With r²SCAN, we obtain for a neutral Rh vacancy in ScHfRh2 [Fm-3m] a change in net magnetic moment per vacancy of 0.00 Bohr magnetons.
Calculations on the (10-1) surface of Be8Cd8Ge16AsP31 [P1] with r²SCAN (remark: may be polar) yield a surface energy of 1.0 J m⁻².
Calculations on the (010) surface of Ba5Bi2O2 [Pnma, no. 62] with r²SCAN yield a surface energy of 0.4 J m⁻².
With r2SCAN+U, at the ground state's structure, we obtain for Ba2Si5N8 [Pmn2_1, no. 31] a predicted Ce³⁺ 5d level position below the host CBM of 1.05 eV.
Calculations on the (120) surface of HfGa [Pbcm, no. 57] with r²SCAN yield a surface energy of 1.9 J m⁻².
With r²SCAN, we obtain for AgCd15O8Te8 [C2, no. 5] a V/N of 24 Å3/atom.
With HSE06, as a correction to r2SCAN+rVV10, we obtain for the (10-10) surface of ScAlCO [P6_3mc, no. 186] a HSE06 ionisation potential (IP) of 4.39 eV and a depth of the HSE06 conduction band minimum below the vacuum level of 2.23 eV.
Calculations on the (001) surface of Na5InS4 [P2_1/m, no. 11] with r²SCAN yield a surface energy of 0.3 J m⁻².
Calculations on Ra3Ti2O7 [Fmm2, no. 42] with the study of doping limits (r2SCAN, against HSE06's band edges) yield an n-type dopability limit below the conduction-band minimum (CBM) of -0.19 eV and a Fermi-level limit for hole doping, measured upward from the top of the valence band of 1.22 eV.
Calculations on Sr15Ni16TaO48 [P1, no. 1] with r2SCAN+U yield an enthalpy of formation of -1.9 eV atom⁻¹.
With r2SCAN+U, we obtain for Zn2Ni11O13 [Immm, no. 71] a total magnetic moment per atom of 0.0 μB per atom.
With HSE, we obtain for TiBe3Cd4Sn8P16 [I-4] a computed band gap of 0.9 eV.